{"compound": "triclinic LiCN4H2O", "space_group": "P-1, triclinic", "system": "sheet, 2-layer-thick film", "method": "HSE06+D3", "height between the outermost atoms [Å]": 14.33, "mean spacing of the layers [Å]": 7.393}
{"compound": "CdPb3SSe3", "system": "neutral antisite Pb on the Cd sublattice (PbCd) in a sheet, supercell of 32 atoms", "method": "HSE06 hybrid DFT", "height between the outermost atoms [Å]": 3.312, "mean outward shift of the defect site's first shell of neighbours [Å]": 0.039, "largest shift of a host atom [Å]": 0.467}
{"compound": "LaTlI", "system": "neutral I-on-Tl antisite in a sheet, 24-atom cell", "method": "r2SCAN meta-GGA", "height between the outermost atoms [Å]": 8.681, "mean outward shift of the defect site's first shell of neighbours [Å]": 0.022, "largest shift of a host atom [Å]": 0.304}
{"compound": "AlPSiS", "system": "neutral antisite Si on the Al sublattice (SiAl) in a sheet, supercell of 48 atoms", "method": "r2SCAN meta-GGA", "height between the outermost atoms [Å]": 4.547, "mean outward shift of the defect site's first shell of neighbours [Å]": -0.092, "largest shift of a host atom [Å]": 0.129}
{"compound": "Ta2ZrHfSe8", "system": "neutral Se-site vacancy (VSe) (next to 1 Ta and 2 Zr) in a sheet, supercell of 36 atoms", "method": "r2SCAN meta-GGA", "height between the outermost atoms [Å]": 3.545, "mean outward shift of the defect site's first shell of neighbours [Å]": 0.414, "largest shift of a host atom [Å]": 0.582}
{"compound": "GeRhTe3", "system": "neutral Rh-site vacancy (VRh) in a sheet, supercell of 30 atoms", "method": "r2SCAN meta-GGA", "height between the outermost atoms [Å]": 3.622, "mean outward shift of the defect site's first shell of neighbours [Å]": 0.234, "largest shift of a host atom [Å]": 0.242}
{"compound": "ordered InTe0.5S0.5", "system": "neutral Te-site vacancy (VTe) in a sheet, supercell of 36 atoms", "method": "r2SCAN meta-GGA", "height between the outermost atoms [Å]": 5.438, "mean outward shift of the defect site's first shell of neighbours [Å]": -0.376, "largest shift of a host atom [Å]": 0.444}
{"compound": "HfTiSnS6", "system": "neutral Ti vacancy in a sheet, 36-atom cell", "method": "DFT (PBEsol)", "height between the outermost atoms [Å]": 4.096, "mean outward shift of the defect site's first shell of neighbours [Å]": -0.196, "largest shift of a host atom [Å]": 0.758}
{"compound": "Mo2NbSe4Te2", "system": "neutral Te-site vacancy (VTe) in a sheet, supercell of 27 atoms", "method": "r2SCAN meta-GGA", "height between the outermost atoms [Å]": 3.980, "mean outward shift of the defect site's first shell of neighbours [Å]": -0.102, "largest shift of a host atom [Å]": 0.226}
{"compound": "orthorhombic NaH3O2", "space_group": "Pbca, orthorhombic", "system": "sheet, number of layers: 1", "method": "HSE06+D3", "height between the outermost atoms [Å]": 5.080, "lattice constant a [Å]": 5.851, "lattice constant b [Å]": 6.179}
{"compound": "Nb3Se2", "system": "neutral Nb vacancy (10-fold site) in a sheet, 45-atom cell", "method": "r2SCAN meta-GGA", "height between the outermost atoms [Å]": 5.576, "mean outward shift of the defect site's first shell of neighbours [Å]": -0.056, "largest shift of a host atom [Å]": 0.240}
{"compound": "rhombohedral LaHCl2", "space_group": "R3m, rhombohedral", "system": "sheet, number of layers: 1", "method": "HSE06+D3", "height between the outermost atoms [Å]": 3.545, "lattice constant a [Å]": 4.029}